Calculated properties

Within DFT-LDA, the (110) face of Fe-Pt-Hg compound FePt2Hg (P4/mmm, No. 123) (4.1 Å film) is found to have a mean density of states in a window of roughly ±0.2 eV centred on EF of 0.812 states/eV per atom, a spin polarization around the Fermi energy of -44.02 % and a largest local spin magnetic moment μ_spin of 3.304 μ_B.

Within GGA-PBEsol, the (0001) face of corundum V2O3 (R-3c, No. 167) (4.7 Å film) is found to have a magnetization M of 0.78 μ_B/atom.

Within GGA-PBEsol, Li2NbBiO6 (R-3) is found to have a volume per atom of 11.2 Å3/atom.

A sheet of TiOBr (Pmmn, No. 59) (1 layer) was studied in r2SCAN+D3(BJ), where its heat of formation equals -2.43 eV atom⁻¹.

Within HSE06 hybrid DFT, a N substitutional on O (site 3 of 6) in magnesium zinc oxide MgZn5O6 (P3m1, No. 156) (16.7% N) is found to have a theoretical largest Eg near the Fermi energy of 0.298 eV, a theoretical E_LUMO − E_HOMO of 0.000 eV, a total spin moment per cell of 0.995 μ_B and a largest local spin magnetic moment μ_spin of 0.694 μ_B.

C substituting for N in WC-type VN (P-6m2) (12.5% C) was studied in GGA-PBEsol (remark: doubtful), where its mean density of states in a window of roughly ±0.4 eV centred on EF equals 0.354 states/eV per atom.

Within r2SCAN meta-GGA, Sb substituting for Ta in TaIrO4 (Pmn21) (12.5% Sb) is found to have an a-axis lattice constant of 3.161 Å, a length of lattice vector b of 9.295 Å, a unit cell dimension c of 4.693 Å, a mean dopant-site bond length (CN = 6) of 2.247 Å and a relative change in mean atomic volume of 1.487 %.

The (010) face of PtNiGeSi (P21/m, No. 11) (3.6 Å film) was studied in GGA-PBE, where its mean nearest-neighbour distance equals 2.295 Å, its film thickness measured between the outermost atomic centers equals 3.202 Å and its shortest nearest-neighbor distance equals 2.214 Å.

Experiment gives Sb2Se3 (Pnma) an electron affinity of 4.15 eV. A sheet of rhombohedral Sb2Se3 (R-3m, No. 166) (1 layer) was studied in PBE+D3, where its conduction band minimum below the vacuum level equals 4.88 eV.

Cl substituting for S (next to 3 Zr) in ZrPtS2Se2 (P3m1) (1 in 8) was studied in rev-vdW-DF2, where its substitution energy equals -0.20 eV.

The (111) face of vacancy-ordered double perovskite Cs2TeCl6 (6.0 Å film) was studied in PBEsol+D3 (remark: doubtful: it includes the strain energy of another functional's geometry), where its E_surf equals 0.17 J/m².

Within PET-OMat-S (machine-learned potential), the (100) face of Ag-Ni-Sn compound Ag2NiSn (P4/nmm, No. 129) (8.4 Å film) is found to have an E_surf of 0.83 J/m².

Cd6Te5Se (Cm, No. 8) was studied in vdW-DF, where its heat of formation equals -0.49 eV atom⁻¹.

Within r2SCAN+rVV10, the (10-10) face of TaGeC2 (P63mc, No. 186) (8.4 Å film) is found to have a vacuum work function of 4.38 eV.

A neutral Mo-on-S antisite (next to 2 Mo and 1 W) in a sheet of W2MoS6 (27-atom cell) was studied in r2SCAN meta-GGA, where its total spin moment per cell equals 2 μ_B and its largest local spin magnetic moment μ_spin equals 1.666 μ_B.

A sheet of tantalum selenide TaSe2 was studied in DFT-LDA (remark: doubtful), where its mean density of states in a window of roughly ±0.4 eV centred on EF equals 0.644 states/eV per atom.